Computed values

Compound & Symmetry & System & Functional & Remark & Result \\
\hline
4H-SiC & P63mc & interstitial Ti, in its lowest form at each charge & HSE06 hybrid DFT & not checked against measurements & transition level above valence band (+2/+1) 1.85 eV; pressure coefficient of the transition level's height above the valence band (+2/+1) 0 meV/GPa; pressure coefficient of the transition level's depth below the conduction band (+2/+1) 3 meV/GPa \\
quartz (SiO$_2$) & P3$_2$21 & $\mathrm{As_{O}}$ center & G0W0 from r2SCAN + r2SCAN relaxation energies & an unsure finite-size correction; the host's gap may be too narrow; not converged with the cell's size; not checked against measurements & transition level above valence band (+3/+2) 2.10 eV; transition level above valence band (+2/+1) 3.02 eV \\
ordered Sc$_{0.125}$Al$_{0.875}$N & Cm & $\mathrm{Hf_{Sc}}$ center, ordered alloy & r2SCAN with HSE06 band edges + a polaron self-interaction correction & spin-orbit coupling matters here, and is left out; less sure for a partly filled d or f shell; the host's gap may be too narrow; this method missed its lab check & transition level above valence band (+1/0) 4.80 eV; transition level below conduction band (+1/0) 0.54 eV \\
copper adatom on free-standing single-layer 1T-SnS$_2$ & - & - & r2SCAN+rVV10 & depends on the cell's size; such values missed their lab check & transition level above valence band (0/-1) 2.01 eV; transition level below conduction band (0/-1) -0.06 eV; transition level relative to the vacuum level (0/-1) -5.10 eV \\